Computed values

Q: What does r2SCAN give for Ba2SH2 (space group P-3m1) (at 8 GPa)?
A: The lowest zone-centre optic mode frequency (negative when imaginary) is 84.00 cm^-1, the average high-frequency dielectric constant is 4.285, the static refractive index n(0) averaged over directions is 2.070 and the Δn (n_e − n_o) is 0.008.